Calculated properties

Compound  Symmetry  System  Functional  Remark  a_iso(²⁷Al) [MHz]  ²⁷Al anisotropic hyperfine constant b (A∥ = a + 2b) [MHz]
wurtzite AlN  P63mc  Hf on Al's site next to Hf on Al's site, charge 0, spin 1, about Cs symmetry, nucleus: Al with 4 N at 1.85 to 1.90 Å, 3.03 Å from the atom with the most spin  r²SCAN on HSE06 geometries  the ground state is unsure; the isotropic part lacks core polarization  7.08  -0.49
sapphire (Al₂O₃)  -  point defect Ru(Al), charge -2, spin 1/2, about C1 symmetry, nucleus: Al with 6 O at 1.75 to 2.02 Å, 3.53 Å from the atom with the most spin  DFT-HSE06  this charge is never the stable one; the isotropic part lacks core polarization  4.56  0.66